Computed values

## cubic Ti6GaSn (space group Pm-3)
r²SCAN results
absorption of a small sphere in water (400 to 700 nm): 15 μm²/μm³
absorption of a small sphere in water (700 to 1350 nm): 4.4 μm²/μm³

## AlGe (space group P-1)
r²SCAN results
absorption of a small sphere in water (400 to 700 nm): 5.8 μm²/μm³
absorption of a small sphere in water (700 to 1350 nm): 1.5 μm²/μm³